According to PBE+D3(BJ), a neutral indium interstitial (In_i) in trigonal GaInSSe (P3m1) (32-atom cell, chemical potentials of the pure elements) (remark: doubtful) has a ΔE_f of 1.4 eV.

According to PBEsol+D3, an atomically thin sheet of trigonal HSi (P-3m1) (4-layer) has a valence band maximum below the vacuum level of 5.1 eV.

According to DFT-LDA, trigonal CdHgTe2 (11-20) (P3m1) (thickness t = 4.6 Å) has an E_vac − E_CBM of 3.7 eV.

At the r2SCAN meta-GGA level, the neutral hydrogen interstitial (H_i) in orthorhombic GeO8Si2Sn (Imm2) (simulation box of 36 atoms) shows a calculated widest gap in the density of states around E_F of 3.198 eV and a calculated gap between the highest occupied and lowest unoccupied levels of 0.000 eV.

According to TPSS, Sb substituting for Mo in 2H-MoSe2 (P63/mmc) (1 in 8) has a total spin magnetic moment of the cell of 0.988 μ_B and a largest local magnetic moment (spin contribution) of 0.259 μ_B.

According to PW91, a phosphorus atom occupying a selenium lattice site (PSe) in cubic PdSbSe (P213) (1 of 8 replaced) (remark: doubtful: it includes the strain energy of another functional's geometry) has a substitution energy of 0.5 eV.

At the DFT (PBEsol) level, a (110)-cut slab of FeRh (slab thickness of about 10 Å) shows a DOS near E_F (about ±0.2 eV) of 0.897 states/eV per atom, a spin polarisation near the Fermi level of -57.80 % and a largest local magnetic moment (spin contribution) of 3.145 μ_B.

At the r²SCAN+D3(BJ)-ATM level, B2 ScRh (Pm-3m) shows a calculated gap between the highest occupied and lowest unoccupied levels of 0.000 eV.

At the PBE+D3(BJ) level, neutral antisite indium on the tellurium sublattice (InTe) (next to 3 Ga) in hexagonal GaInTe2 (P-6m2) (simulation box of 32 atoms) shows a mean radial displacement of the defect's first coordination shell (positive outward) of -0.101 angstrom and a maximum host-atom displacement Δr_max of 0.153 angstrom.

According to PET-OMat-S (machine-learned potential), monoclinic AlAs4Ga2In2P (Cm) has a G_Hill of 33.07 GPa, an E_VRH of 83.42 GPa, a max. Γ phonon freq. (computed cell) of 370.4 cm⁻¹, an enthalpy of mixing ΔH_mix from the Imm2 end members Ga4AlPAs4 and In4AlPAs4 of 8.249 meV/atom, a ν_VRH of 0.261 and a theoretical Vickers hardness (H_v, empirical model) of 4.994 GPa.

At the r2SCAN meta-GGA level, monoclinic Hg4SSeTe2 (Pm) (remark: doubtful: it includes the strain energy of another functional's geometry) shows an enthalpy of formation of -0.2 eV/atom.

At the r²SCAN+D3(BJ) level, In2TeSe (C2/m) shows an avg. interlayer spacing of 4.724 angstrom.